First-principles data

Compound & Symmetry & Case & Theory & Remark & Result \\
\hline
Rh atom inserted into amorphous Si$_2$N$_2$O & - & total charge -1, E$_F$ halfway between the band edges, sample mean over cells with the metal at each cell's lowest-energy site & PBEsol on r²SCAN geometries & not checked against measurements; a learned potential made the glass & incorporation energy with respect to bulk Rh 1.85 eV; solution energy relative to an isolated Rh atom -4.82 eV \\
moly disilicide & #139 & Ca$_{\mathrm{Mo}}$ center & RPBE on r²SCAN geometries & not checked against measurements; may not be converged with the cell's size & heat of solution of calcium (references: bulk Ca and bulk Mo) 4.46 eV \\
nickel disilicide & #225 & Re$_{\mathrm{i}}$ center & PBEsol on r²SCAN geometries & not checked against measurements & E$_{sol}$(Re) vs. bulk Re 0.80 eV \\
niobium diboride & #191 & Cl$_{\mathrm{i}}$ center, energetically most favorable site, Cl supplied by HCl precursor, H$_2$ given off & RPBE on rescaled r²SCAN geometries & not checked against measurements; the real crystal is probably full of vacancies, unlike this ideal one; the small cell strains the interstitial, raising its energy & solution energy without ZPE correction 12.17 eV; ZPE-corrected solution energy (ZPE from r2SCAN) 12.21 eV \\